Computed values

When the (11-20) ordered In0.5Al0.5As surface (P3m1) (thickness t = 12.4 Å) is calculated with LDA (remark: doubtful: it includes the strain energy of another functional's geometry), the surface energy γ is 0.65 J m⁻².
We ran rMS-RPBEl on Ta(Sc) (site 3 of 3) in Ti3Sc5N8 (R-3m) (1-in-10 replacement) (remark: doubtful: it includes the strain energy of another functional's geometry) and found that its substitution energy E_sub is 1.90 eV.
We ran r²SCAN+rVV10 on NbTi2CN2 (I4/mmm) and found that its N(E) within ~0.4 eV of EF is 0.367 states/eV per atom.
We ran r²SCAN+D3(BJ) on Mo3S2Se4 (Cm) and found that its ΔHf is -0.85 eV atom⁻¹.
We ran PET-OMat-S (machine-learned potential) on Sr(Y) in Al9Y2Ca (R-3m) (1-in-8 replacement) and found that its substitution energy E_sub is 0.90 eV.
We ran r2SCAN on a neutral Se vacancy (next to 2 Cu and 2 Ge) in Cu2GeSe3 (P31m) (36-atom cell) and found that its N(E) within ~0.4 eV of EF is 0.334 states/eV per atom.
We ran LAK on the (110) RhLiNa2H6 surface (Fm-3m) (thickness t = 5.1 Å) and found that its electron affinity (EA) is 1.93 eV.
When Zr8C5N (Immm) is calculated with r2SCAN, the atomic volume is 14.8 Å³/atom.
When the (11-20) YLi2RbCl6 surface (R-3) (thickness t = 9.7 Å) is calculated with HISS (remark: doubtful: it includes the strain energy of another functional's geometry), the surface energy γ is 0.23 J m⁻².
When the (100) Sc2S2Se surface (Immm) (thickness t = 14.9 Å) is calculated with HSE06, the computed minimum vertical band gap is 2.153 eV.
We ran r²SCAN+SOC on Nb2TaK3O9 (Pm) and found that its computed largest spacing between adjacent energy levels near the Fermi level is 2.409 eV and its computed energy gap between occupied and unoccupied states is 2.409 eV.
When Te(Br) in NiCs2BrCl5 (I4mm) (1-in-4 replacement) is calculated with r2SCAN, the unit-cell parameter a is 7.504 Å, the cell length c is 9.985 Å, the mean separation between the doped site and its nearest neighbour (NN) is 2.329 Å and the lattice volume change on a per-atom basis is 3.399 %.
When the (101) Fe2EuSi2 surface (I4/mmm) (thickness t = 10.9 Å) is calculated with PBEsol, the ⟨dNN⟩ is 2.352 Å, the extent of the slab's atomic coordinates along the surface normal is 10.11 Å and the separation of the closest pair of atoms is 2.203 Å.
We ran HSE06+D3(BJ) on S(Te) in InSiTe3 (P-31m) (1-in-18 replacement) and found that its computed largest spacing between adjacent energy levels near the Fermi level is 0.763 eV and its computed energy gap between occupied and unoccupied states is 0.763 eV.
When Co4Sc3YMg6 (Cm) is calculated with PBEsol+DMFT, the largest lasting magnetic moment of any d shell in the paramagnetic regime is 0.256 μB, the largest instantaneous d-shell magnetic moment is 1.421 μB and the effective mass enhancement is 1.331.
When He(i)^{0} in Cd3AsI3 (Pm) (periodic cell with 28 atoms) is calculated with HSE06, the computed largest spacing between adjacent energy levels near the Fermi level is 1.821 eV and the computed energy gap between occupied and unoccupied states is 1.821 eV.
We ran HSE06 on Hg(Zn) in ZnAg2GeS4 (Pmn2_1) (1-in-4 replacement) and found that its computed largest spacing between adjacent energy levels near the Fermi level is 1.761 eV and its computed energy gap between occupied and unoccupied states is 1.761 eV. When undoped ZnAg2GeS4 (tetragonal, I-42m) is measured, the band gap is 2.5 eV.
We ran LDA on MoTiC2 (R-3m) and found that its N(E) within ~0.2 eV of EF is 0.338 states/eV per atom and its average Fermi velocity is 5.199 10⁵ m/s.
We ran PBEsol+DMFT on Mo2VO8 (P-3m1) and found that its largest lasting magnetic moment of any d shell in the paramagnetic regime is 0.877 μB and its largest instantaneous d-shell magnetic moment is 1.537 μB.
When the (100) AlCuLaSi2 surface (I-4m2) (thickness t = 6.1 Å) is calculated with r²SCAN+SOC, the surface energy γ is 1.12 J m⁻².
When the (010) monoclinic ScSr2SbO6 surface (thickness t = 11.4 Å) is calculated with PBEsol, the surface energy γ is 1.38 J m⁻².
We ran PBEsol on a neutral Si-on-Au antisite in AuCuSi2 (P2/m) (32-atom cell) (remark: doubtful: the result may have an error that comes from the set-up or the analysis) and found that its mean outward NN displacement Δr around the defect is -0.018 Å.
We ran rVV10 on Sn3AgCu2Sb3 (R3) and found that its ΔHf is 0.09 eV atom⁻¹.
We ran r²SCAN+SOC on V(Au)^{0} (site 4 of 4) in In2AgAu9 (P4/mmm) (periodic cell with 24 atoms) and found that its N(E) within ~0.4 eV of EF is 0.313 states/eV per atom.